DFT results

Within ωB97M-V//ωB97X-D3(BJ), gaseous LuCl2 (name: lutetium dichloride) is found to have a Lu 6s share of the orbital emptied by vertical ionization of 68 %, a Lu 5d share of the orbital emptied by vertical ionization of 13 %, a share of the orbital emptied by vertical ionization that lies outside the free atoms' occupied shells of 14 % and a root-mean-square radius of the orbital emptied by vertical ionization of 1.9 Å.